layered hexagonal GaN alloyed with Mg and Ti (8.33% and 8.33% of the cation sublattice, respectively), flat layers imposed, wz (0001) in-plane lattice, ε_∥ = 0%, 1 SQS, Ga40Mg4Ti4N48 by HSE06 on r²SCAN+rVV10 geometries (remark: not checked against measurements) → valence-band maximum (VBM) position vs. that of the WZ film, with energies lined up at the anions 0.46 eV, conduction-band minimum (CBM) position vs. that of the WZ film, with energies lined up at the anions 0.37 eV